Calculated properties

r2SCAN meta-GGA run on molybdenum disilicide (MoSi2) (I4/mmm, tetragonal), chlorine interstitial, another low site, Cl takes a site of Si and pushes that atom out, Cl next to 5 Mo and 5 Si, host Si displaced off the lattice sites, 0.22 Å from the nearest ideal Si site (remark: not checked against measurements) finished: relative energy E_rel with respect to the site most favoured by r2SCAN (Cl with 2 Mo and 6 Si neighbours, no zero-point correction) = 0.07 eV
PBEsol on rescaled r²SCAN geometries run on iridium dioxide (IrO2) (P42/mnm, tetragonal), chlorine interstitial, another low site, Cl takes a site of O and pushes that atom out, Cl next to 3 Ir and 4 O, host O displaced off the lattice sites, 0.26 Å from the nearest ideal O site (remark: not checked against measurements) finished: energy above the r2SCAN ground-state configuration (Cl coordinated by 3 Ir and 2 O, host O displaced from its lattice position, ZPE not included) = 0.03 eV
r²SCAN+rVV10 on rescaled r²SCAN geometries run on Ti2CN (I41/amd), interstitial Cl, another low site, Cl takes a site of N and pushes that atom out, Cl next to 6 Ti and 7 C and 4 N, one N atom moved from its own site to a site of C, host C displaced off the lattice sites, 0.03 Å from the nearest ideal N site (remark: not checked against measurements; the lowest interstitial has a host atom off its site, which may take a high barrier to reach; the small cell strains the interstitial, raising its energy) finished: ΔE above the r2SCAN lowest-energy site, where Cl has 6 Ti, 8 N and 1 C neighbors and host C is displaced off its lattice sites, excluding ZPE = 0.12 eV
RPBE on rescaled r²SCAN geometries run on rhodium silicide (RhSi) (Pnma, orthorhombic), carbon interstitial, another low site, C next to 1 Si and 3 Rh, 1.50 Å from the nearest ideal Si site (remark: not checked against measurements) finished: relative energy above the r2SCAN lowest-energy site, where C has 3 Si and 2 Rh nearest neighbors and host Si atoms are relaxed off their lattice sites, no ZPE = 0.12 eV
r²SCAN+rVV10 on rescaled r²SCAN geometries run on dimolybdenum carbide (Mo2C) (Pbcn, orthorhombic), oxygen interstitial, another low site, O next to 4 Mo and 3 C, 1.54 Å from the nearest ideal Mo site (remark: not checked against measurements; the lowest interstitial has a host atom off its site, which may take a high barrier to reach) finished: energy above the r2SCAN most stable configuration, 4-fold Mo-coordinated O with host C shifted from its lattice positions, ZPE not included = 0.10 eV